Relaxed structures from a DFT study of these cases:
- a 2-atom Pd cluster on Ti(0001)
- a single Pd adatom on Ti(0001)
- a 3-atom Pd cluster on Ti(0001)
- a 4-atom Pd cluster on Ti(0001)
- a 5-atom Pd cluster on Ti(0001)
- a 6-atom Pd cluster on Ti(0001)

They can include metastable forms and reference structures, such as a clean host or a free molecule. Learned potentials proposed many of the starting structures, and made any amorphous part.

A slab (Pd4Ti64, net moment 12.3 μB), relaxed in PBEsol with the first 32 atoms held:
68
Lattice="11.6044 0 0 5.8022 10.0497 0 0 0 25.1666" pbc="T T F"
Ti 0 0 1.982
Ti 2.901 0 1.982
Ti 5.802 0 1.982
Ti 8.703 0 1.982
Ti 1.45 2.512 1.982
Ti 4.352 2.512 1.982
Ti 7.253 2.512 1.982
Ti 10.154 2.512 1.982
Ti 2.901 5.025 1.982
Ti 5.802 5.025 1.982
Ti 8.703 5.025 1.982
Ti 11.604 5.025 1.982
Ti 4.352 7.537 1.982
Ti 7.253 7.537 1.982
Ti 10.154 7.537 1.982
Ti 13.055 7.537 1.982
Ti 2.901 1.675 4.273
Ti 5.802 1.675 4.273
Ti 8.703 1.675 4.273
Ti 11.604 1.675 4.273
Ti 4.352 4.187 4.273
Ti 7.253 4.187 4.273
Ti 10.154 4.187 4.273
Ti 13.055 4.187 4.273
Ti 5.802 6.7 4.273
Ti 8.703 6.7 4.273
Ti 11.604 6.7 4.273
Ti 14.506 6.7 4.273
Ti 7.253 9.212 4.273
Ti 10.154 9.212 4.273
Ti 13.055 9.212 4.273
Ti 15.956 9.212 4.273
Ti 2.92 0.01 6.593
Ti 5.83 0 6.592
Ti 8.663 0.02 6.641
Ti 7.312 2.518 6.612
Ti 8.682 5.003 6.621
Ti 10.204 7.506 6.61
Ti 7.273 7.551 6.595
Ti 15.928 7.568 6.619
Ti 11.599 0.039 6.65
Ti 4.323 2.544 6.659
Ti 10.18 2.492 6.696
Ti 12.998 2.506 6.67
Ti 5.795 4.943 6.656
Ti 11.597 5.072 6.677
Ti 13.054 7.517 6.729
Ti 2.987 5.031 6.761
Ti 2.877 1.679 8.806
Ti 5.834 1.678 8.761
Ti 8.709 1.67 8.828
Ti 7.28 4.149 8.833
Ti 10.153 4.192 8.816
Ti 13.042 4.199 8.8
Ti 5.782 6.677 8.76
Ti 8.725 6.685 8.79
Ti 7.262 9.226 8.805
Ti 10.188 9.21 8.76
Ti 13.028 9.245 8.839
Ti 15.916 9.231 8.793
Ti 11.593 1.654 8.91
Ti 11.582 6.706 8.889
Ti 14.555 6.744 8.885
Ti 4.422 4.12 8.967
Pd 4.336 0.848 10.603
Pd 7.248 5.912 10.64
Pd 5.78 8.351 10.626
Pd 8.694 8.398 10.667

A slab (Pd4Ti64, net moment 11.7 μB), relaxed in PBEsol with the first 32 atoms held:
68
Lattice="11.6044 0 0 5.8022 10.0497 0 0 0 25.1666" pbc="T T F"
Ti 0 0 1.982
Ti 2.901 0 1.982
Ti 5.802 0 1.982
Ti 8.703 0 1.982
Ti 1.45 2.512 1.982
Ti 4.352 2.512 1.982
Ti 7.253 2.512 1.982
Ti 10.154 2.512 1.982
Ti 2.901 5.025 1.982
Ti 5.802 5.025 1.982
Ti 8.703 5.025 1.982
Ti 11.604 5.025 1.982
Ti 4.352 7.537 1.982
Ti 7.253 7.537 1.982
Ti 10.154 7.537 1.982
Ti 13.055 7.537 1.982
Ti 2.901 1.675 4.273
Ti 5.802 1.675 4.273
Ti 8.703 1.675 4.273
Ti 11.604 1.675 4.273
Ti 4.352 4.187 4.273
Ti 7.253 4.187 4.273
Ti 10.154 4.187 4.273
Ti 13.055 4.187 4.273
Ti 5.802 6.7 4.273
Ti 8.703 6.7 4.273
Ti 11.604 6.7 4.273
Ti 14.506 6.7 4.273
Ti 7.253 9.212 4.273
Ti 10.154 9.212 4.273
Ti 13.055 9.212 4.273
Ti 15.956 9.212 4.273
Ti 4.3 2.395 6.645
Ti 1.529 2.478 6.551
Ti 10.136 2.592 6.63
Ti 11.529 5.003 6.602
Ti 5.941 5.083 6.599
Ti 14.494 5.108 6.558
Ti 7.264 7.561 6.645
Ti 10.132 7.605 6.616
Ti 5.782 9.952 6.596
Ti 2.841 0.022 6.697
Ti 8.728 -0.001 6.653
Ti 7.122 2.564 6.671
Ti 8.774 4.983 6.719
Ti 4.361 7.445 6.686
Ti 13.15 7.56 6.697
Ti 11.695 10.033 6.758
Ti 4.45 4.214 8.626
Ti 11.605 1.603 8.675
Ti 13.088 4.178 8.689
Ti 11.573 6.746 8.727
Ti 8.649 1.702 8.754
Ti 5.872 6.691 8.832
Ti 8.735 6.722 8.79
Ti 15.932 9.163 8.829
Ti 10.132 9.256 8.816
Ti 2.847 1.711 8.926
Ti 5.727 1.72 8.911
Ti 7.304 4.206 8.866
Ti 14.514 6.617 8.942
Ti 7.212 9.199 8.855
Ti 13.142 9.197 8.945
Ti 10.253 4.165 9.002
Pd 10.089 0.962 10.571
Pd 3.125 3.685 10.581
Pd 12.724 5.739 10.632
Pd 11.971 3.017 10.669

A slab (Pd4Ti64, net moment 8.3 μB), relaxed in r2SCAN+rVV10 with the first 32 atoms held:
68
Lattice="11.712 0 0 5.856 10.1429 0 0 0 25.4" pbc="T T F"
Ti 0 0 2
Ti 2.928 0 2
Ti 5.856 0 2
Ti 8.784 0 2
Ti 1.464 2.535 2
Ti 4.392 2.535 2
Ti 7.32 2.535 2
Ti 10.248 2.535 2
Ti 2.928 5.072 2
Ti 5.856 5.072 2
Ti 8.784 5.072 2
Ti 11.712 5.072 2
Ti 4.392 7.607 2
Ti 7.32 7.607 2
Ti 10.248 7.607 2
Ti 13.176 7.607 2
Ti 2.928 1.691 4.313
Ti 5.856 1.691 4.313
Ti 8.784 1.691 4.313
Ti 11.712 1.691 4.313
Ti 4.392 4.226 4.313
Ti 7.32 4.226 4.313
Ti 10.248 4.226 4.313
Ti 13.176 4.226 4.313
Ti 5.856 6.762 4.313
Ti 8.784 6.762 4.313
Ti 11.712 6.762 4.313
Ti 14.64 6.762 4.313
Ti 7.32 9.297 4.313
Ti 10.248 9.297 4.313
Ti 13.176 9.297 4.313
Ti 16.104 9.297 4.313
Ti 1.533 2.511 6.685
Ti 10.213 2.598 6.738
Ti 11.647 5.041 6.724
Ti 5.945 5.098 6.723
Ti 14.649 5.138 6.684
Ti 10.227 7.656 6.728
Ti 5.826 10.066 6.711
Ti 2.894 0.039 6.81
Ti 8.802 0.005 6.764
Ti 4.34 2.456 6.779
Ti 7.225 2.557 6.767
Ti 8.842 5.047 6.825
Ti 4.376 7.555 6.794
Ti 7.339 7.613 6.784
Ti 13.246 7.59 6.799
Ti 11.774 10.115 6.83
Ti 11.72 1.647 8.814
Ti 13.213 4.235 8.831
Ti 4.46 4.257 8.828
Ti 8.749 1.713 8.917
Ti 11.677 6.776 8.889
Ti 5.805 1.71 9.025
Ti 7.36 4.227 8.973
Ti 5.878 6.756 8.965
Ti 8.817 6.768 8.96
Ti 7.283 9.311 8.991
Ti 10.225 9.332 8.954
Ti 16.096 9.256 8.972
Ti 2.857 1.732 9.099
Ti 10.345 4.191 9.131
Ti 14.665 6.686 9.087
Ti 13.242 9.256 9.064
Pd 10.224 0.967 10.732
Pd 12.033 3.095 10.823
Pd 3.097 3.687 10.771
Pd 12.892 5.823 10.79

A slab (Pd4Ti64, net moment 11.6 μB), relaxed in RPBE with the first 32 atoms held:
68
Lattice="11.8676 0 0 5.9338 10.2777 0 0 0 25.7376" pbc="T T F"
Ti 0 0 2.027
Ti 2.967 0 2.027
Ti 5.934 0 2.027
Ti 8.9 0 2.027
Ti 1.483 2.569 2.027
Ti 4.451 2.569 2.027
Ti 7.418 2.569 2.027
Ti 10.384 2.569 2.027
Ti 2.967 5.139 2.027
Ti 5.934 5.139 2.027
Ti 8.9 5.139 2.027
Ti 11.867 5.139 2.027
Ti 4.451 7.708 2.027
Ti 7.418 7.708 2.027
Ti 10.384 7.708 2.027
Ti 13.351 7.708 2.027
Ti 2.967 1.713 4.37
Ti 5.934 1.713 4.37
Ti 8.9 1.713 4.37
Ti 11.867 1.713 4.37
Ti 4.451 4.282 4.37
Ti 7.418 4.282 4.37
Ti 10.384 4.282 4.37
Ti 13.351 4.282 4.37
Ti 5.934 6.852 4.37
Ti 8.9 6.852 4.37
Ti 11.867 6.852 4.37
Ti 14.835 6.852 4.37
Ti 7.418 9.421 4.37
Ti 10.384 9.421 4.37
Ti 13.351 9.421 4.37
Ti 16.318 9.421 4.37
Ti 4.421 2.515 6.82
Ti 1.514 2.555 6.765
Ti 7.329 2.608 6.82
Ti 10.378 2.602 6.805
Ti 8.919 5.11 6.839
Ti 11.831 5.119 6.795
Ti 5.998 5.176 6.785
Ti 14.821 5.178 6.761
Ti 4.457 7.675 6.809
Ti 7.419 7.723 6.822
Ti 10.371 7.723 6.794
Ti 5.928 10.245 6.792
Ti 8.881 10.275 6.828
Ti 14.835 10.254 6.823
Ti 5.999 0.006 6.894
Ti 13.371 7.726 6.855
Ti 4.496 4.313 8.941
Ti 8.841 1.72 8.982
Ti 11.866 1.682 8.998
Ti 7.414 4.297 9.038
Ti 13.381 4.276 9.011
Ti 11.837 6.85 9.01
Ti 5.955 6.859 9.02
Ti 8.909 6.855 9.004
Ti 7.395 9.413 9.037
Ti 10.385 9.415 9.002
Ti 16.316 9.402 9.032
Ti 2.927 1.701 9.07
Ti 5.884 1.742 9.101
Ti 10.406 4.276 9.112
Ti 14.861 6.822 9.066
Ti 13.405 9.408 9.145
Pd 10.245 0.925 10.884
Pd 3.151 3.479 10.892
Pd 13.262 6.044 10.926
Pd 11.914 3.343 10.972

A slab (Pd5Ti64, net moment 11.2 μB), relaxed in PBEsol with the first 32 atoms held:
69
Lattice="11.6044 0 0 5.8022 10.0497 0 0 0 25.1666" pbc="T T F"
Ti 0 0 1.982
Ti 2.901 0 1.982
Ti 5.802 0 1.982
Ti 8.703 0 1.982
Ti 1.45 2.512 1.982
Ti 4.352 2.512 1.982
Ti 7.253 2.512 1.982
Ti 10.154 2.512 1.982
Ti 2.901 5.025 1.982
Ti 5.802 5.025 1.982
Ti 8.703 5.025 1.982
Ti 11.604 5.025 1.982
Ti 4.352 7.537 1.982
Ti 7.253 7.537 1.982
Ti 10.154 7.537 1.982
Ti 13.055 7.537 1.982
Ti 2.901 1.675 4.273
Ti 5.802 1.675 4.273
Ti 8.703 1.675 4.273
Ti 11.604 1.675 4.273
Ti 4.352 4.187 4.273
Ti 7.253 4.187 4.273
Ti 10.154 4.187 4.273
Ti 13.055 4.187 4.273
Ti 5.802 6.7 4.273
Ti 8.703 6.7 4.273
Ti 11.604 6.7 4.273
Ti 14.506 6.7 4.273
Ti 7.253 9.212 4.273
Ti 10.154 9.212 4.273
Ti 13.055 9.212 4.273
Ti 15.956 9.212 4.273
Ti 2.966 4.941 6.543
Ti 12.974 2.472 6.574
Ti 8.611 5.032 6.589
Ti 11.639 5.136 6.573
Ti 4.461 7.64 6.587
Ti 12.951 7.558 6.62
Ti 8.729 9.919 6.593
Ti 14.52 9.99 6.626
Ti 0.061 0.076 6.723
Ti 5.722 0.109 6.695
Ti 10.207 2.435 6.658
Ti 7.282 2.466 6.683
Ti 4.445 2.611 6.675
Ti 5.694 5.097 6.717
Ti 7.262 7.509 6.675
Ti 10.2 7.453 6.755
Ti 2.934 1.578 8.636
Ti 14.578 6.732 8.612
Ti 10.113 4.244 8.667
Ti 13.068 4.169 8.676
Ti 8.719 1.635 8.847
Ti 7.187 4.194 8.81
Ti 7.293 9.199 8.833
Ti 10.165 9.171 8.844
Ti 13.017 9.24 8.775
Ti 8.692 6.635 8.859
Ti 5.776 6.769 8.876
Ti 15.98 9.274 8.854
Ti 5.787 1.758 8.951
Ti 11.651 1.769 9.012
Ti 4.242 4.198 8.985
Ti 11.719 6.632 9.018
Pd 2.518 2.894 10.611
Pd 8.778 3.375 10.592
Pd 14.377 8.294 10.565
Pd 11.519 3.921 10.679
Pd 13.731 5.631 10.654

A slab (Pd5Ti64, net moment 10.9 μB), relaxed in PBEsol with the first 32 atoms held:
69
Lattice="11.6044 0 0 5.8022 10.0497 0 0 0 25.1666" pbc="T T F"
Ti 0 0 1.982
Ti 2.901 0 1.982
Ti 5.802 0 1.982
Ti 8.703 0 1.982
Ti 1.45 2.512 1.982
Ti 4.352 2.512 1.982
Ti 7.253 2.512 1.982
Ti 10.154 2.512 1.982
Ti 2.901 5.025 1.982
Ti 5.802 5.025 1.982
Ti 8.703 5.025 1.982
Ti 11.604 5.025 1.982
Ti 4.352 7.537 1.982
Ti 7.253 7.537 1.982
Ti 10.154 7.537 1.982
Ti 13.055 7.537 1.982
Ti 2.901 1.675 4.273
Ti 5.802 1.675 4.273
Ti 8.703 1.675 4.273
Ti 11.604 1.675 4.273
Ti 4.352 4.187 4.273
Ti 7.253 4.187 4.273
Ti 10.154 4.187 4.273
Ti 13.055 4.187 4.273
Ti 5.802 6.7 4.273
Ti 8.703 6.7 4.273
Ti 11.604 6.7 4.273
Ti 14.506 6.7 4.273
Ti 7.253 9.212 4.273
Ti 10.154 9.212 4.273
Ti 13.055 9.212 4.273
Ti 15.956 9.212 4.273
Ti 8.829 0.069 6.604
Ti 4.419 2.521 6.6
Ti 1.502 2.559 6.625
Ti 11.551 4.915 6.618
Ti 8.787 4.996 6.58
Ti 5.842 5.093 6.593
Ti 14.362 5.127 6.648
Ti 7.091 7.569 6.627
Ti 10.217 7.605 6.558
Ti 13.156 7.587 6.568
Ti 5.679 0.041 6.686
Ti 0.094 0.071 6.676
Ti 7.231 2.337 6.656
Ti 8.721 9.854 6.701
Ti 10.109 2.591 6.768
Ti 4.354 7.445 6.754
Ti 8.668 6.781 8.639
Ti 2.922 1.548 8.704
Ti 7.277 4.092 8.675
Ti 4.245 4.245 8.684
Ti 11.7 6.659 8.655
Ti 13.114 9.342 8.673
Ti 11.656 1.729 8.843
Ti 16.013 9.217 8.789
Ti 8.703 1.661 8.887
Ti 13.008 4.149 8.87
Ti 14.419 6.777 8.949
Ti 7.205 9.136 8.891
Ti 5.692 1.727 8.965
Ti 10.074 4.335 9.007
Ti 5.83 6.547 8.997
Ti 10.265 9.059 9.004
Pd 2.997 3.062 10.565
Pd 5.651 3.846 10.622
Pd 7.788 5.496 10.617
Pd 10.179 6.676 10.619
Pd 12.527 8.012 10.598

A slab (Pd5Ti64, net moment 10.2 μB), relaxed in r2SCAN+rVV10 with the first 32 atoms held:
69
Lattice="11.712 0 0 5.856 10.1429 0 0 0 25.4" pbc="T T F"
Ti 0 0 2
Ti 2.928 0 2
Ti 5.856 0 2
Ti 8.784 0 2
Ti 1.464 2.535 2
Ti 4.392 2.535 2
Ti 7.32 2.535 2
Ti 10.248 2.535 2
Ti 2.928 5.072 2
Ti 5.856 5.072 2
Ti 8.784 5.072 2
Ti 11.712 5.072 2
Ti 4.392 7.607 2
Ti 7.32 7.607 2
Ti 10.248 7.607 2
Ti 13.176 7.607 2
Ti 2.928 1.691 4.313
Ti 5.856 1.691 4.313
Ti 8.784 1.691 4.313
Ti 11.712 1.691 4.313
Ti 4.392 4.226 4.313
Ti 7.32 4.226 4.313
Ti 10.248 4.226 4.313
Ti 13.176 4.226 4.313
Ti 5.856 6.762 4.313
Ti 8.784 6.762 4.313
Ti 11.712 6.762 4.313
Ti 14.64 6.762 4.313
Ti 7.32 9.297 4.313
Ti 10.248 9.297 4.313
Ti 13.176 9.297 4.313
Ti 16.104 9.297 4.313
Ti 13.096 2.501 6.689
Ti 2.99 4.999 6.675
Ti 8.7 5.082 6.704
Ti 11.759 5.166 6.696
Ti 13.076 7.63 6.745
Ti 4.468 7.69 6.703
Ti 8.813 10.048 6.707
Ti 14.633 10.083 6.731
Ti 5.811 0.093 6.789
Ti 11.751 0.073 6.818
Ti 7.353 2.522 6.775
Ti 10.297 2.457 6.752
Ti 4.452 2.631 6.79
Ti 5.775 5.101 6.826
Ti 10.293 7.529 6.846
Ti 7.333 7.6 6.806
Ti 2.944 1.626 8.796
Ti 13.203 4.201 8.813
Ti 10.226 4.254 8.794
Ti 14.69 6.783 8.772
Ti 13.155 9.304 8.937
Ti 8.805 1.637 8.952
Ti 7.273 4.224 8.969
Ti 8.796 6.706 9.005
Ti 5.824 6.791 9
Ti 10.284 9.248 8.961
Ti 7.343 9.319 8.968
Ti 16.14 9.355 8.974
Ti 5.855 1.754 9.058
Ti 11.757 1.782 9.17
Ti 4.301 4.264 9.161
Ti 11.811 6.658 9.185
Pd 8.918 3.343 10.732
Pd 14.569 8.373 10.727
Pd 2.547 2.959 10.775
Pd 11.633 3.98 10.826
Pd 13.831 5.7 10.819

A slab (Pd5Ti64, net moment 13.7 μB), relaxed in RPBE with the first 32 atoms held:
69
Lattice="11.8676 0 0 5.9338 10.2777 0 0 0 25.7376" pbc="T T F"
Ti 0 0 2.027
Ti 2.967 0 2.027
Ti 5.934 0 2.027
Ti 8.9 0 2.027
Ti 1.483 2.569 2.027
Ti 4.451 2.569 2.027
Ti 7.418 2.569 2.027
Ti 10.384 2.569 2.027
Ti 2.967 5.139 2.027
Ti 5.934 5.139 2.027
Ti 8.9 5.139 2.027
Ti 11.867 5.139 2.027
Ti 4.451 7.708 2.027
Ti 7.418 7.708 2.027
Ti 10.384 7.708 2.027
Ti 13.351 7.708 2.027
Ti 2.967 1.713 4.37
Ti 5.934 1.713 4.37
Ti 8.9 1.713 4.37
Ti 11.867 1.713 4.37
Ti 4.451 4.282 4.37
Ti 7.418 4.282 4.37
Ti 10.384 4.282 4.37
Ti 13.351 4.282 4.37
Ti 5.934 6.852 4.37
Ti 8.9 6.852 4.37
Ti 11.867 6.852 4.37
Ti 14.835 6.852 4.37
Ti 7.418 9.421 4.37
Ti 10.384 9.421 4.37
Ti 13.351 9.421 4.37
Ti 16.318 9.421 4.37
Ti 3.01 5.094 6.747
Ti 11.892 0.047 6.84
Ti 10.414 2.527 6.825
Ti 13.292 2.548 6.77
Ti 4.513 2.633 6.839
Ti 8.871 5.139 6.777
Ti 5.889 5.175 6.827
Ti 11.884 5.206 6.779
Ti 7.419 7.691 6.836
Ti 13.291 7.708 6.8
Ti 4.512 7.755 6.778
Ti 8.909 10.202 6.777
Ti 14.853 10.231 6.792
Ti 5.877 0.09 6.853
Ti 7.427 2.526 6.853
Ti 10.427 7.683 6.873
Ti 2.986 1.66 8.931
Ti 14.876 6.876 8.945
Ti 7.403 4.294 9.013
Ti 10.363 4.301 8.983
Ti 13.382 4.271 8.983
Ti 8.898 6.816 9.03
Ti 5.929 6.885 9.047
Ti 7.432 9.417 9.012
Ti 10.37 9.42 9.032
Ti 16.338 9.44 9.043
Ti 13.327 9.456 9.002
Ti 8.905 1.657 9.057
Ti 11.906 1.74 9.138
Ti 4.421 4.323 9.098
Ti 11.917 6.816 9.15
Ti 5.921 1.785 9.166
Pd 2.939 3.208 10.901
Pd 8.884 3.372 10.898
Pd 14.728 8.604 10.88
Pd 11.813 3.605 10.973
Pd 13.577 5.965 10.964

A slab (Pd6Ti64, net moment 10.9 μB), relaxed in PBEsol with the first 32 atoms held:
70
Lattice="11.6044 0 0 5.8022 10.0497 0 0 0 25.1666" pbc="T T F"
Ti 0 0 1.982
Ti 2.901 0 1.982
Ti 5.802 0 1.982
Ti 8.703 0 1.982
Ti 1.45 2.512 1.982
Ti 4.352 2.512 1.982
Ti 7.253 2.512 1.982
Ti 10.154 2.512 1.982
Ti 2.901 5.025 1.982
Ti 5.802 5.025 1.982
Ti 8.703 5.025 1.982
Ti 11.604 5.025 1.982
Ti 4.352 7.537 1.982
Ti 7.253 7.537 1.982
Ti 10.154 7.537 1.982
Ti 13.055 7.537 1.982
Ti 2.901 1.675 4.273
Ti 5.802 1.675 4.273
Ti 8.703 1.675 4.273
Ti 11.604 1.675 4.273
Ti 4.352 4.187 4.273
Ti 7.253 4.187 4.273
Ti 10.154 4.187 4.273
Ti 13.055 4.187 4.273
Ti 5.802 6.7 4.273
Ti 8.703 6.7 4.273
Ti 11.604 6.7 4.273
Ti 14.506 6.7 4.273
Ti 7.253 9.212 4.273
Ti 10.154 9.212 4.273
Ti 13.055 9.212 4.273
Ti 15.956 9.212 4.273
Ti 8.673 0.056 6.649
Ti 1.479 2.401 6.645
Ti 4.227 2.504 6.56
Ti 10.217 2.511 6.649
Ti 7.336 2.593 6.645
Ti 5.872 4.921 6.561
Ti 11.475 5.055 6.583
Ti 14.562 5.137 6.56
Ti 7.344 7.636 6.584
Ti 15.844 7.57 6.646
Ti 11.643 9.921 6.583
Ti 17.373 9.996 6.65
Ti 3.001 0.086 6.749
Ti 8.579 5.07 6.749
Ti 13.078 7.406 6.749
Ti 10.153 7.536 6.709
Ti 5.777 1.599 8.62
Ti 13.005 4.248 8.619
Ti 5.879 6.714 8.62
Ti 4.352 4.187 8.68
Ti 10.089 4.191 8.83
Ti 13.084 9.153 8.829
Ti 7.287 9.267 8.831
Ti 11.623 1.639 8.854
Ti 8.726 1.709 8.853
Ti 11.58 6.62 8.882
Ti 8.646 6.759 8.882
Ti 10.233 9.23 8.88
Ti 15.914 9.216 8.855
Ti 2.919 1.808 9.03
Ti 7.129 4.135 9.03
Ti 14.611 6.617 9.029
Pd 7.168 0.909 10.585
Pd 11.712 3.392 10.585
Pd 5.783 8.261 10.585
Pd 5.241 2.865 10.673
Pd 2.768 4.079 10.674
Pd 5.057 5.612 10.674

A slab (Pd6Ti64, net moment 12.2 μB), relaxed in PBEsol with the first 32 atoms held:
70
Lattice="11.6044 0 0 5.8022 10.0497 0 0 0 25.1666" pbc="T T F"
Ti 0 0 1.982
Ti 2.901 0 1.982
Ti 5.802 0 1.982
Ti 8.703 0 1.982
Ti 1.45 2.512 1.982
Ti 4.352 2.512 1.982
Ti 7.253 2.512 1.982
Ti 10.154 2.512 1.982
Ti 2.901 5.025 1.982
Ti 5.802 5.025 1.982
Ti 8.703 5.025 1.982
Ti 11.604 5.025 1.982
Ti 4.352 7.537 1.982
Ti 7.253 7.537 1.982
Ti 10.154 7.537 1.982
Ti 13.055 7.537 1.982
Ti 2.901 1.675 4.273
Ti 5.802 1.675 4.273
Ti 8.703 1.675 4.273
Ti 11.604 1.675 4.273
Ti 4.352 4.187 4.273
Ti 7.253 4.187 4.273
Ti 10.154 4.187 4.273
Ti 13.055 4.187 4.273
Ti 5.802 6.7 4.273
Ti 8.703 6.7 4.273
Ti 11.604 6.7 4.273
Ti 14.506 6.7 4.273
Ti 7.253 9.212 4.273
Ti 10.154 9.212 4.273
Ti 13.055 9.212 4.273
Ti 15.956 9.212 4.273
Ti 2.885 0.01 6.597
Ti 5.821 0.011 6.597
Ti 8.742 0.008 6.639
Ti 11.569 0.006 6.639
Ti 4.355 2.534 6.613
Ti 7.281 2.541 6.64
Ti 10.156 2.513 6.604
Ti 13.033 2.541 6.639
Ti 8.695 4.991 6.638
Ti 11.62 4.989 6.639
Ti 7.237 7.528 6.613
Ti 10.157 7.517 6.597
Ti 13.076 7.526 6.613
Ti 5.833 5.01 6.748
Ti 14.482 5.009 6.749
Ti 15.957 7.569 6.748
Ti 2.893 1.71 8.792
Ti 5.816 1.71 8.793
Ti 8.723 1.685 8.817
Ti 11.588 1.685 8.816
Ti 10.156 4.167 8.816
Ti 8.679 6.674 8.792
Ti 11.63 6.672 8.793
Ti 7.218 9.205 8.793
Ti 10.155 9.212 8.795
Ti 13.091 9.203 8.791
Ti 4.355 4.154 8.869
Ti 7.313 4.156 8.928
Ti 13 4.153 8.929
Ti 5.832 6.718 8.868
Ti 14.477 6.717 8.87
Ti 15.955 9.278 8.929
Pd 10.152 5.929 10.65
Pd 1.512 0.807 10.65
Pd 4.354 0.84 10.699
Pd 7.197 0.801 10.65
Pd 8.701 8.374 10.699
Pd 11.607 8.372 10.699

A slab (Pd6Ti64, net moment 12.1 μB), relaxed in r2SCAN+rVV10 with the first 32 atoms held:
70
Lattice="11.712 0 0 5.856 10.1429 0 0 0 25.4" pbc="T T F"
Ti 0 0 2
Ti 2.928 0 2
Ti 5.856 0 2
Ti 8.784 0 2
Ti 1.464 2.535 2
Ti 4.392 2.535 2
Ti 7.32 2.535 2
Ti 10.248 2.535 2
Ti 2.928 5.072 2
Ti 5.856 5.072 2
Ti 8.784 5.072 2
Ti 11.712 5.072 2
Ti 4.392 7.607 2
Ti 7.32 7.607 2
Ti 10.248 7.607 2
Ti 13.176 7.607 2
Ti 2.928 1.691 4.313
Ti 5.856 1.691 4.313
Ti 8.784 1.691 4.313
Ti 11.712 1.691 4.313
Ti 4.392 4.226 4.313
Ti 7.32 4.226 4.313
Ti 10.248 4.226 4.313
Ti 13.176 4.226 4.313
Ti 5.856 6.762 4.313
Ti 8.784 6.762 4.313
Ti 11.712 6.762 4.313
Ti 14.64 6.762 4.313
Ti 7.32 9.297 4.313
Ti 10.248 9.297 4.313
Ti 13.176 9.297 4.313
Ti 16.104 9.297 4.313
Ti 8.751 0.052 6.745
Ti 1.495 2.436 6.749
Ti 4.272 2.531 6.681
Ti 10.31 2.539 6.745
Ti 7.391 2.612 6.749
Ti 5.92 4.97 6.68
Ti 11.598 5.101 6.698
Ti 14.696 5.178 6.681
Ti 16.003 7.631 6.749
Ti 7.403 7.691 6.698
Ti 11.743 10.029 6.698
Ti 5.827 10.088 6.745
Ti 2.995 0.084 6.843
Ti 8.678 5.087 6.844
Ti 13.216 7.508 6.844
Ti 10.248 7.607 6.828
Ti 5.836 1.64 8.758
Ti 4.392 4.226 8.81
Ti 13.143 4.269 8.757
Ti 5.91 6.77 8.757
Ti 11.722 1.643 8.966
Ti 8.82 1.723 8.965
Ti 10.191 4.218 8.972
Ti 11.733 6.715 9.011
Ti 8.733 6.766 9.011
Ti 10.278 9.339 9.011
Ti 13.212 9.253 8.972
Ti 16.058 9.312 8.967
Ti 7.342 9.351 8.971
Ti 2.952 1.813 9.2
Ti 7.202 4.185 9.2
Ti 14.735 6.68 9.2
Pd 7.258 0.977 10.722
Pd 11.857 3.37 10.722
Pd 5.777 8.332 10.722
Pd 5.275 2.892 10.824
Pd 2.796 4.129 10.823
Pd 5.106 5.657 10.823

A slab (Pd6Ti64, net moment 15.6 μB), relaxed in RPBE with the first 32 atoms held:
70
Lattice="11.8676 0 0 5.9338 10.2777 0 0 0 25.7376" pbc="T T F"
Ti 0 0 2.027
Ti 2.967 0 2.027
Ti 5.934 0 2.027
Ti 8.9 0 2.027
Ti 1.483 2.569 2.027
Ti 4.451 2.569 2.027
Ti 7.418 2.569 2.027
Ti 10.384 2.569 2.027
Ti 2.967 5.139 2.027
Ti 5.934 5.139 2.027
Ti 8.9 5.139 2.027
Ti 11.867 5.139 2.027
Ti 4.451 7.708 2.027
Ti 7.418 7.708 2.027
Ti 10.384 7.708 2.027
Ti 13.351 7.708 2.027
Ti 2.967 1.713 4.37
Ti 5.934 1.713 4.37
Ti 8.9 1.713 4.37
Ti 11.867 1.713 4.37
Ti 4.451 4.282 4.37
Ti 7.418 4.282 4.37
Ti 10.384 4.282 4.37
Ti 13.351 4.282 4.37
Ti 5.934 6.852 4.37
Ti 8.9 6.852 4.37
Ti 11.867 6.852 4.37
Ti 14.835 6.852 4.37
Ti 7.418 9.421 4.37
Ti 10.384 9.421 4.37
Ti 13.351 9.421 4.37
Ti 16.318 9.421 4.37
Ti 4.356 2.551 6.747
Ti 5.997 5.066 6.746
Ti 14.866 5.23 6.746
Ti 8.873 0.047 6.813
Ti 1.518 2.485 6.816
Ti 7.474 2.641 6.816
Ti 10.439 2.57 6.813
Ti 11.769 5.162 6.762
Ti 16.228 7.721 6.816
Ti 7.487 7.782 6.762
Ti 5.907 10.229 6.813
Ti 11.897 10.18 6.762
Ti 3.032 0.076 6.893
Ti 8.803 5.157 6.893
Ti 13.384 7.614 6.893
Ti 10.384 7.708 6.857
Ti 5.925 1.645 8.889
Ti 4.45 4.282 8.921
Ti 13.297 4.323 8.889
Ti 5.997 6.878 8.889
Ti 10.341 4.287 9.035
Ti 13.368 9.382 9.035
Ti 7.443 9.455 9.035
Ti 8.929 1.744 9.055
Ti 11.881 1.671 9.055
Ti 11.846 6.8 9.057
Ti 8.868 6.896 9.057
Ti 10.44 9.428 9.058
Ti 16.276 9.43 9.055
Ti 3 1.82 9.211
Ti 7.307 4.257 9.211
Ti 14.912 6.769 9.212
Pd 7.411 0.895 10.876
Pd 11.904 3.411 10.876
Pd 5.903 8.541 10.876
Pd 5.528 3.035 10.955
Pd 2.83 3.972 10.955
Pd 4.989 5.841 10.954
